Calculated properties

crystal, system, functional, remark, result
"amorphous mixed oxide of indium, gallium and zinc in the atomic proportions 2:3:1", "O atom (bonded to 2 In and 1 Ga; 3.03 Å from the defect) at an O vacancy holding one H (charge +1; as H on metal; the missing O was bonded to 1 In and 2 Ga; nearest metals Ga at 1.8 Å, In at 1.9 Å, Ga at 2.8 Å, Ga at 3.3 Å and Ga at 3.4 Å)", r2SCAN, such values missed their lab check; a learned potential made the glass, electric quadrupole coupling constant C_Q of the O-17 nucleus 4.84 MHz; EFG tensor asymmetry 0.48
"gallium zinc oxide (amorphous, 2 Ga per 1 Zn)", "O atom (bonded to 1 Ga and 2 Zn; 3.21 Å from the defect) at an O vacancy with one H 3.5 Å away (charge -1; as H on metal; the missing O was bonded to 2 Ga and 1 Zn; the metals nearest to the vacant site are Ga at 1.3 Å, Ga at 1.8 Å, Zn at 2.1 Å, Ga at 3.2 Å and Ga at 3.5 Å)", LAK on r2SCAN geometries, such values missed their lab check; a learned potential made the glass; metals trap two of the electrons, electric quadrupole coupling constant C_Q of the O-17 nucleus 4.57 MHz
amorphous In-Ga-Zn oxide (In:Ga:Zn = 3:2:1), "O atom (bonded to 2 In and 1 Ga; 2.99 Å from the defect) at an O vacancy (charge 0; the missing O was bonded to 2 In and 1 Ga; nearest metals In at 1.7 Å, In at 1.9 Å, Ga at 2.6 Å, Ga at 3.1 Å and Ga at 3.4 Å)", HSE06 on r2SCAN geometries, such values missed their lab check; a learned potential made the glass, electric quadrupole coupling constant C_Q of the O-17 nucleus 5.07 MHz
"amorphous mixed oxide of indium, gallium and zinc in the atomic proportions 1:4:1", "O atom (bonded to 1 In, 1 Ga and 1 Zn; 1.69 Å from the defect) at interstitial H (charge +1; as a hydroxyl; nearest metals Ga at 2.2 Å, Zn at 2.4 Å, Ga at 2.7 Å, In at 2.8 Å and In at 2.9 Å)", LAK on r2SCAN geometries, such values missed their lab check; a learned potential made the glass, electric quadrupole coupling constant C_Q of the O-17 nucleus -3.83 MHz